Calculated properties

trigonal C1 N2 Ti3 (P-3m1, no. 164), +1.5% isotropic strain within the (11-20) plane by DFT (PBE) (remark: doubtful: the k-mesh, or the interpolation on it, may be too coarse) -> density of states within about 0.2 eV of the Fermi level 0.400 states/eV per atom
α-NiS by DFT (PBE) -> density of states within about 0.2 eV of the Fermi level 0.665 states/eV per atom, mean Fermi velocity 3.321 10⁵ m/s
CSi3 (P3m1) by SCAN -> density of states within about 0.2 eV of the Fermi level 0.185 states/eV per atom, mean Fermi velocity 5.070 10⁵ m/s
hexagonal Hg1 Pb1 Ru4 (P-6m2, no. 187) by DFT (PBEsol) -> density of states within about 0.2 eV of the Fermi level 1.234 states/eV per atom, spin polarisation near the Fermi level -14.21 %, largest spin moment on one atom 0.858 μB
TaOS (Cmmm) by DFT (PBE) -> density of states within about 0.2 eV of the Fermi level 0.508 states/eV per atom
purple plague (AuAl2) (Fm-3m) by DFT (PBE) -> density of states within about 0.2 eV of the Fermi level 0.306 states/eV per atom, mean Fermi velocity 11.01 10⁵ m/s, shear modulus (Hill average) 38.13 GPa, Young's modulus (Hill average) 102.0 GPa, elastic constant C11 139.2 GPa, elastic constant C12 87.22 GPa
monoclinic C1 Ta1 W1 (C2/m, no. 12), -1.2% isotropic strain within the (001) plane by DFT (PBE) -> density of states within about 0.2 eV of the Fermi level 0.360 states/eV per atom, energy relative to the unstrained cell 8.004 meV/atom, mean in-plane stress, positive in tension -7.820 GPa
triclinic ordered Sn0.625Si0.375 (P1, no. 1), -2.4% isotropic strain within the (001) plane by DFT (PBE) -> density of states within about 0.2 eV of the Fermi level 0.293 states/eV per atom